* Pnma Nd2S3(100) on Fm-3m Na2O(110): r2SCAN+rVV10 with HSE06 band edges (remark: 4f levels left out) valence offset (film less substrate) 0.944 eV, conduction offset (film less substrate) -1.22 eV
* Fddd RuAl2(001)/I4/mmm Sr4P2O(101) interface: r2SCAN+rVV10 work of separation 1.33 J/m², shortest distance across 2.56 Å, interface dipole 2.90 eV
* MgCdZn2S4 [I-42m]: HSE06 computed least direct gap 3.21 eV
* I4/mmm Pa(110)/Fd-3m LiGa(111) interface: r2SCAN+rVV10 work of separation 1.52 J/m², shortest distance across 2.86 Å, contact potential 0.444 eV
* Pm-3m ScAl3(100)/C2/c V2Se9(110) interface: r2SCAN+rVV10 (remark: this method failed a lab check: work of separation) work of separation 1.65 J/m²
* Imma SiB3(110)/P-3m1 HfS2(0001) stack: r2SCAN+rVV10 with HSE06 band edges valence offset (film less substrate) 0.988 eV, conduction offset (film less substrate) 1.33 eV
* β-zinc oxalate: r2SCAN+rVV10 density 3.62 g/cm³, energy above competing phases 85 meV/atom, cohesive energy 5.44 eV/atom
* R-3m GaGeTe(0001)/Cccm SrGa2Te4(010) interface: r2SCAN+rVV10 work of separation 0.266 J/m², shortest distance across 3.45 Å, interface dipole 0.0502 eV
* Al0.4375Ga0.5625N/GaN on GaN(10−10): HSE06 with spin–orbit coupling (remark: this method failed a lab check: barrier for holes) hole barrier from the first layer into the second -0.261 eV
* Pnma YF3(010)/Cmce KO(010) stack, coincidence cell 3: r2SCAN+rVV10 with HSE06 band edges valence offset (film less substrate) -5.13 eV, conduction offset (film less substrate) 0.951 eV
* Os(0001) on Si-ended La2SiO5(010) (X1 oxyorthosilicate structure): r2SCAN+rVV10 with HSE06 band edges electron barrier 2.51 eV
* Cmcm NiB(010)/P4_2/mnm GeO2(100) interface: r2SCAN+rVV10 with HSE06 band edges (remark: this method failed a lab check: a barrier's change between two metals on one substrate) electron barrier -0.0550 eV, hole barrier 3.80 eV
* AuZr gate on a-Al2O3: r2SCAN with HSE06 band edges (remark: a learned potential made the glass; doubtful) hole barrier 4.54 eV
* I-42d ZnSnAs2(110)/I-42d CuInSe2(110) interface: r2SCAN+rVV10 work of separation 1.33 J/m², shortest distance across 2.34 Å, interface dipole -0.0819 eV
* Pm-3m ScPt3(100)/R-3m RbDyS2(10-11) interface: r2SCAN+rVV10 with HSE06 band edges (remark: this method failed a lab check: a barrier's change between two metals on one substrate; 4f levels left out) electron barrier 1.17 eV, hole barrier 1.97 eV
* In0.4375Al0.5625As/GaAs0.5Sb0.5 on InP(001): HSE06 with spin–orbit coupling electron barrier from the first layer into the second -0.0988 eV, hole barrier from the first layer into the second -0.688 eV, computed first layer's gap 1.53 eV, computed second layer's gap 0.741 eV
* GdZnSbO [P4/nmm]: HSE06 computed band gap 0.97 eV
* P6_3/mmc Zn(0001)/P31c Si3N4(10-10) interface: r2SCAN+rVV10 (remark: this method failed a lab check: work of separation) work of separation 1.43 J/m²
* BeCdSn2P4 [I-4, tetragonal]: HSE06 computed least direct gap 1.59 eV, computed band gap with spin-orbit coupling 1.55 eV
* Fm-3m LaS(100)/P6_3/mmc Ti2InN(0001) interface, coincidence cell 2: r2SCAN+rVV10 work of separation 1.90 J/m², shortest distance across 2.50 Å, contact potential -2.85 eV
* Pnma Ba3GeO(010)/Cmc2_1 Ca3Ti2O7(100) stack: r2SCAN+rVV10 with HSE06 band edges valence offset (film less substrate) 3.42 eV, conduction offset (film less substrate) -0.0349 eV
* R32 Ni3Se2(10-11)/P4_2/nmc ZrO2(001) interface: r2SCAN+rVV10 with HSE06 band edges (remark: this method failed a lab check: a barrier's change between two metals on one substrate) electron barrier 1.33 eV, hole barrier 4.37 eV
* Pnnm CuSe2(010)/R-3c InF3(01-12) interface: r2SCAN+rVV10 (remark: this method failed a lab check: work of separation) work of separation 0.508 J/m²
* Im-3m Li(110)/P6_3/mmc Ti(10-11) interface: r2SCAN+rVV10 work of separation 2.00 J/m², shortest distance across 2.80 Å, contact potential -0.774 eV